Computed values

Task: estimate the DFT-r2SCAN result for Ba2SrCd6N6 (space group P-31m).
Answer: energy of mixing from SrCd2N2 and BaCd2N2 in the P-3m1 structure 8.503 meV/atom